Computed values

| Compound | Space group | Case | Method | Remark | Result |
|---|---|---|---|---|---|
| Ta8Co | I4/mmm, #139 | biaxially strained by -2% in the (001) plane | r²SCAN | - | density of states within about 0.2 eV of the Fermi energy 0.794 states/eV per atom; strain-induced change in total energy 12.84 meV per atom; mean in-plane stress σ∥ (positive = tensile) -6.388 GPa |
| IrPt2Ge4 | C2/m, #12 | - | vdW-DF-C09 | - | density of states within about 0.2 eV of the Fermi energy 0.266 states/eV per atom |
| Nb6InGa | Pm-3, #200 | - | MS2 | doubtful: the cell's symmetry or starting geometry may have kept it from a lower structure | density of states within about 0.2 eV of the Fermi energy 1.425 states/eV per atom |
| Ti2Co3Ag2 | R3m, #160 | - | N12 | - | density of states within about 0.2 eV of the Fermi energy 1.225 states/eV per atom; electron spin polarization in an energy window around EF -25.54 %; largest local spin magnetic moment μ_spin 1.725 μB |
| LaN2 | Fm-3m | - | GGA-PBEsol | - | density of states within about 0.2 eV of the Fermi energy 1.359 states/eV per atom; average band velocity magnitude at EF 3.075 10⁵ m/s |
| PdSn4 | Ccce, #68 | +3% [100] uniaxial strain, lateral dimensions fixed | GGA-PBEsol | doubtful | density of states within about 0.2 eV of the Fermi energy 0.422 states/eV per atom |
| Na4SrCS | P-6m2, #187 | - | SCAN | - | density of states within about 0.2 eV of the Fermi energy 0.194 states/eV per atom |
| Re3Ir | Pm-3m, #221 | in the Mn3Ir lattice | BEEF-vdW | - | density of states within about 0.2 eV of the Fermi energy 0.612 states/eV per atom; average band velocity magnitude at EF 6.663 10⁵ m/s; isotropic shear modulus μ (Hill approximation) 375.9 GPa; VRH Young's modulus 986.4 GPa; C11 1171 GPa; C12 726.4 GPa |
| ZrMoSi | P-62m | - | GGA-PBEsol | - | density of states within about 0.2 eV of the Fermi energy 1.066 states/eV per atom; isotropic shear modulus μ (Hill approximation) 91.19 GPa; VRH Young's modulus 235.5 GPa; energy relative to the Pnma phase 82.78 meV per atom; νH 0.291; polycrystalline P-wave velocity 6.539 km s⁻¹ |
| Ag2Se3 | R-3m, #166 | - | r²SCAN+D3(BJ)-ATM+SOC | - | density of states within about 0.2 eV of the Fermi energy 0.468 states/eV per atom |
| CrPt4CoP | P4/mmm | on the lattice of CrPt4PdP | HSE06 | - | density of states within about 0.2 eV of the Fermi energy 0.366 states/eV per atom; electron spin polarization in an energy window around EF 32.77 %; largest local spin magnetic moment μ_spin 3.348 μB |
| L10 AuCu | P4/mmm | - | mBEEF | - | density of states within about 0.2 eV of the Fermi energy 0.261 states/eV per atom; average band velocity magnitude at EF 10.01 10⁵ m/s |
| YIrIn | C2/m | on the lattice of YCoIn | vdW-DF-cx | - | density of states within about 0.2 eV of the Fermi energy 0.621 states/eV per atom |
| Co3Pd4Ni | Pmm2 | - | HSE06 | - | density of states within about 0.2 eV of the Fermi energy 0.387 states/eV per atom; electron spin polarization in an energy window around EF -48.17 %; largest local spin magnetic moment μ_spin 2.438 μB |
| HfTiNbSn | P4mm, #99 | +1.6% (001) biaxial strain, out-of-plane dimension fixed | HSE06 | - | density of states within about 0.2 eV of the Fermi energy 0.458 states/eV per atom; average band velocity magnitude at EF 5.034 10⁵ m/s; strain-induced change in total energy 9.281 meV per atom; mean in-plane stress σ∥ (positive = tensile) 4.491 GPa |
| Ni5AlSe2 | I4/mmm, #139 | biaxially strained by +0.75% in the (001) plane | r²SCAN+D3(BJ) | - | density of states within about 0.2 eV of the Fermi energy 0.538 states/eV per atom; strain-induced change in total energy 0.787 meV per atom; mean in-plane stress σ∥ (positive = tensile) 1.194 GPa |
| Hf5Fe4Cu | P4/mmm, #123 | - | HSEsol | - | density of states within about 0.2 eV of the Fermi energy 0.262 states/eV per atom |
| TiP-type HfAs | P63/mmc, #194 | - | rVV10 | - | density of states within about 0.2 eV of the Fermi energy 0.317 states/eV per atom |
| Au7Ag2 | P-31m, #162 | - | rSCAN | - | density of states within about 0.2 eV of the Fermi energy 0.241 states/eV per atom |
| Ni5PbAs | P4/mmm, #123 | - | HSE06 | - | density of states within about 0.2 eV of the Fermi energy 0.393 states/eV per atom |
| Mn3CoNi4 | P4/mmm, #123 | biaxially strained by -1.5% in the (001) plane | TASK | - | density of states within about 0.2 eV of the Fermi energy 0.506 states/eV per atom; electron spin polarization in an energy window around EF -49.80 %; largest local spin magnetic moment μ_spin 3.647 μB |
| antiperovskite Cu4N | Pm-3m | - | r²SCAN+SOC | - | density of states within about 0.2 eV of the Fermi energy 0.334 states/eV per atom |
| CdAsI | P21/m, #11 | - | TASK | - | density of states within about 0.2 eV of the Fermi energy 0.175 states/eV per atom |
| Ca2NiAu3Ga4 | P-4m2, #115 | biaxially strained by +2.4% in the (100) plane | r²SCAN+rVV10 | - | density of states within about 0.2 eV of the Fermi energy 0.458 states/eV per atom; mean in-plane stress σ∥ (positive = tensile) 2.782 GPa |